Calculated properties

EAM (force field) predicts that tetragonal Fe4Ni (I4/m) has a lowest Γ-point phonon frequency excluding acoustic modes (imaginary reported as negative) of 178.8 1/cm.
DFT (PBE) gives Hg5Se2Te3 (Imm2) a lowest Γ-point phonon frequency excluding acoustic modes (imaginary reported as negative) of 16.79 1/cm.
PBEsol+D3 gives hexagonal ordered InTe0.5Se0.5 (P63mc) a lowest Γ-point phonon frequency excluding acoustic modes (imaginary reported as negative) of 20.44 1/cm.
MACE-MPA-0 (machine-learned potential) gives monoclinic MgTiO3 (magnesium titanium trioxide) (C2/m) a lowest Γ-point phonon frequency excluding acoustic modes (imaginary reported as negative) of 105.6 1/cm.
DFT (PBE) predicts that hexagonal TiMoCS (P-6m2) has a lowest Γ-point phonon frequency excluding acoustic modes (imaginary reported as negative) of 84.59 1/cm.
DFT (PBE) predicts that Ag2CuAl2 (Immm) has a lowest Γ-point phonon frequency excluding acoustic modes (imaginary reported as negative) of 73.50 1/cm.
PET-MAD-S 1.6 (machine-learned potential) gives Li4BaP2 (I41/amd) a lowest Γ-point phonon frequency excluding acoustic modes (imaginary reported as negative) of 44.58 1/cm.
PET-MAD-S 1.6 (machine-learned potential) predicts that orthorhombic ordered ZrSi0.5Ge0.5 (Pmn21) has a lowest Γ-point phonon frequency excluding acoustic modes (imaginary reported as negative) of 117.0 1/cm.
PET-MAD-S 1.6 (machine-learned potential) gives monoclinic Ag2CuSn (P21/m) a lowest Γ-point phonon frequency excluding acoustic modes (imaginary reported as negative) of 62.21 1/cm.
PET-OMat-S (machine-learned potential) gives orthorhombic ScTaRu2Si2 (Pmn21) a lowest Γ-point phonon frequency excluding acoustic modes (imaginary reported as negative) of 91.46 1/cm.
DFT (PBE) predicts that trigonal MgCdZn2O4 (P3m1) has a lowest Γ-point phonon frequency excluding acoustic modes (imaginary reported as negative) of 48.30 1/cm.
DFT (PBEsol) predicts that orthorhombic SnSi5 (Imm2) has a lowest Γ-point phonon frequency excluding acoustic modes (imaginary reported as negative) of 83.97 1/cm.
PET-MAD-S 1.6 (machine-learned potential) predicts that orthorhombic ZrTiN (Pmn21) has a lowest Γ-point phonon frequency excluding acoustic modes (imaginary reported as negative) of 101.5 1/cm.
PET-MAD-S 1.6 (machine-learned potential) gives tetragonal YSc2InN4 (I-4m2) a lowest Γ-point phonon frequency excluding acoustic modes (imaginary reported as negative) of 149.3 1/cm.
DFT (PBEsol) predicts that hexagonal ordered Hf0.5Ti0.5N (P-6m2) has a lowest Γ-point phonon frequency excluding acoustic modes (imaginary reported as negative) of 190.1 1/cm.
PET-MAD-S 1.6 (machine-learned potential) gives rhombohedral Cu6Zn (R-3m) a lowest Γ-point phonon frequency excluding acoustic modes (imaginary reported as negative) of 47.82 1/cm.
PET-OMat-S (machine-learned potential) gives monoclinic Ag2Cu3Al5 (C2/m) a lowest Γ-point phonon frequency excluding acoustic modes (imaginary reported as negative) of 58.65 1/cm.
SevenNet-l3i5 (machine-learned potential) gives trigonal CoCu (P-3m1) a lowest Γ-point phonon frequency excluding acoustic modes (imaginary reported as negative) of 71.96 1/cm.
PET-MAD-S 1.6 (machine-learned potential) predicts that monoclinic CaPbF4 (P21/m) has a lowest Γ-point phonon frequency excluding acoustic modes (imaginary reported as negative) of 56.79 1/cm.
PET-OMat-S (machine-learned potential) gives orthorhombic AuCuSn2 (Imm2) a lowest Γ-point phonon frequency excluding acoustic modes (imaginary reported as negative) of 39.72 1/cm.
DFT (PBEsol) predicts that ZrTi2NbN4 (R3m) has a lowest Γ-point phonon frequency excluding acoustic modes (imaginary reported as negative) of 139.8 1/cm.
SevenNet-l3i5 (machine-learned potential) predicts that tetragonal Fe3C2 (I4/mmm) (remark: doubtful: it relaxed to a cell whose proportions differ from the given one's by over 8%) has a lowest Γ-point phonon frequency excluding acoustic modes (imaginary reported as negative) of 37.57 1/cm.
PET-OMat-S (machine-learned potential) predicts that Ni3Ga4 (C2/m) has a lowest Γ-point phonon frequency excluding acoustic modes (imaginary reported as negative) of 81.49 1/cm.
PBE+D3(BJ) gives rhombohedral Zn2NCl (R3m) a lowest Γ-point phonon frequency excluding acoustic modes (imaginary reported as negative) of 72.39 1/cm.
MACE-MPA-0 (machine-learned potential) predicts that orthorhombic VNbO4 (Imm2) has a lowest Γ-point phonon frequency excluding acoustic modes (imaginary reported as negative) of 48.28 1/cm.
DFT (LDA) predicts that trigonal SnGe2SeTe2 (P3m1) has a lowest Γ-point phonon frequency excluding acoustic modes (imaginary reported as negative) of 54.45 1/cm.
SevenNet-l3i5 (machine-learned potential) predicts that trigonal NiZnGaBi (P3m1) has a lowest Γ-point phonon frequency excluding acoustic modes (imaginary reported as negative) of 86.60 1/cm.
DFT (PBEsol) predicts that orthorhombic W2MoSi6 (C222) has a lowest Γ-point phonon frequency excluding acoustic modes (imaginary reported as negative) of 156.0 1/cm.
PET-OMat-S (machine-learned potential) gives rhombohedral Y2Ni2BiSb (R3m) a lowest Γ-point phonon frequency excluding acoustic modes (imaginary reported as negative) of 94.72 1/cm.
PET-OMAD-S (machine-learned potential) predicts that TiNb2N3 (Cmcm) has a lowest Γ-point phonon frequency excluding acoustic modes (imaginary reported as negative) of 167.8 1/cm.
SevenNet-l3i5 (machine-learned potential) gives orthorhombic In2AlAs2Sb (Imm2) a lowest Γ-point phonon frequency excluding acoustic modes (imaginary reported as negative) of 43.36 1/cm.
DFT (LDA) gives hexagonal MgTiB4 (P6/mmm) a lowest Γ-point phonon frequency excluding acoustic modes (imaginary reported as negative) of 236.4 1/cm.